Calculated properties

| Formula | Symmetry | Case | Method | Remark | Surface energy σ [J/m2] | measured |
|---|---|---|---|---|---|---|
| NaLi2LaP2 | P-3m1 | (11-20) surface, 10.7 Å film | r2SCAN | - | 0.95 | - |
| CaSn$_2$S$_3$ (110) | No. 139 | t$_{film}$ = 11.4 Å | rev-vdW-DF2 | doubtful: it includes the strain energy of another functional's geometry | 0.34 | - |
| Ti$_3$Fe$_2$Ga (110) | No. 123 | t$_{film}$ = 6.2 Å | SevenNet-0 (machine-learned potential) | - | 1.70 | - |
| RuRh3 | P63/mmc | (0001) surface, 8.6 Å film | HSE06 | doubtful: it includes the strain energy of another functional's geometry | 2.33 | - |
| PdAu2Sn2Sb2 | C2/m | (110) surface, 7.9 Å film | HISS+SOC | doubtful: it includes the strain energy of another functional's geometry | 0.63 | - |
| ordered CdS$_{0.2}$Se$_{0.6}$Te$_{0.2}$ (11-20) | No. 160 | t$_{film}$ = 8.6 Å | HSE12s | doubtful: it includes the strain energy of another functional's geometry | 0.29 | - |
| RuAl$_2$ (001) | No. 70 | t$_{film}$ = 8.8 Å | rSCAN | doubtful: it includes the strain energy of another functional's geometry | 2.02 | - |
| Bi (10-10) | No. 194 | t$_{film}$ = 9.3 Å | GAM | - | 0.19 | Bi (phase not stated): mean surface energy = 0.5 J/m² (513 K) |
| Au$_3$Zn (11-20) | No. 187 | t$_{film}$ = 8.7 Å | r2SCAN+SOC | doubtful: it includes the strain energy of another functional's geometry | 0.93 | - |
| ordered Rb$_{0.2}$Na$_{0.8}$I (100) | No. 12 | t$_{film}$ = 13.4 Å | HISS+SOC | doubtful: it includes the strain energy of another functional's geometry | 0.18 | - |
| La$_2$IrAg (11-20) | No. 166 | t$_{film}$ = 6.3 Å | PBEsol | doubtful: the cells may differ in a second way, such as a distortion that only some of them made, so their differences needn't come from the stated change | 1.03 | - |
| Pd$_4$Ag (10-11) | No. 166 | t$_{film}$ = 9.5 Å | r2SCAN+SOC | doubtful: it includes the strain energy of another functional's geometry | 1.65 | - |
| BiInO$_3$ (100) | No. 33 | t$_{film}$ = 11.9 Å | PBEsol+D3 | doubtful: it includes the strain energy of another functional's geometry | 1.27 | - |
| Ba$_5$Ca (010) | No. 38 | t$_{film}$ = 6.4 Å | r2SCAN | doubtful: the cells may differ in a second way, such as a distortion that only some of them made, so their differences needn't come from the stated change | 0.35 | - |
| zinc-blende InP (110) | - | t$_{film}$ = 14.5 Å | mBEEF | doubtful: it includes the strain energy of another functional's geometry | 0.67 | surface energy = 0.86 J/m² (single crystal, (110) face, indentation bend fracture) |
| BaMnFeP$_2$ (100) | No. 119 | t$_{film}$ = 3.8 Å | MACE-MPA-0 (machine-learned potential) | - | 1.20 | - |
| Bi$_2$SSe$_2$ (001) | No. 62 | t$_{film}$ = 11.5 Å | r2SCAN | - | 0.24 | - |
| Zr$_3$GaN (110) | No. 63 | t$_{film}$ = 12.9 Å | HSE06 | doubtful: it includes the strain energy of another functional's geometry | 2.22 | - |
| RuSeTe (001) | No. 198 | t$_{film}$ = 6.2 Å | LAK | doubtful: it includes the strain energy of another functional's geometry | 0.71 | - |
| RhPd$_3$ (100) | No. 139 | t$_{film}$ = 7.7 Å | r2SCAN | doubtful: it includes the strain energy of another functional's geometry | 1.93 | - |
| RhCo$_4$Pt$_3$ (010) | No. 12 | t$_{film}$ = 6.6 Å | MACE-MPA-0 (machine-learned potential) | - | 2.15 | - |
| Co$_3$Pt$_3$Ni (11-20) | No. 160 | t$_{film}$ = 6.6 Å | GAM | doubtful: it includes the strain energy of another functional's geometry | 1.91 | - |
| Ca2Mn2P2N | C2/m | (010) surface, 5.5 Å film | r2SCAN | doubtful | 1.27 | - |
| Al$_2$BPAs$_2$ (11-20) | No. 156 | t$_{film}$ = 7.5 Å | HISS+SOC | doubtful: it includes the strain energy of another functional's geometry | 0.57 | - |
| ordered SrAuP$_{0.5}$As$_{0.5}$ (11-20) | No. 187 | t$_{film}$ = 6.6 Å | sX-LDA | doubtful: it includes the strain energy of another functional's geometry | 0.92 | - |
| InCu$_3$Au$_4$Sn$_4$ (100) | No. 12 | t$_{film}$ = 6.6 Å | r2SCAN | - | 0.66 | - |
| FePtCu2 | I-4m2 | (100) surface, 7.4 Å film | SevenNet-0 (machine-learned potential) | - | 1.55 | - |
| Ti3Al | P63/mmc | (10-11) surface, 13.5 Å film | EAM (force field) | - | 1.55 | - |
| YCuP | P-6m2 | (11-20) surface, 11.7 Å film | HSE06 | doubtful: it includes the strain energy of another functional's geometry | 1.53 | - |
| MgAcReO$_6$ (11-20) | No. 149 | t$_{film}$ = 10.5 Å | HSEsol | doubtful: it includes the strain energy of another functional's geometry | 1.01 | - |
| PdAu$_2$Sn$_4$ (110) | No. 12 | t$_{film}$ = 7.8 Å | PBEsol | - | 0.77 | - |
| TiRh$_2$Al (100) | No. 139 | t$_{film}$ = 4.1 Å | r2SCAN | - | 2.24 | - |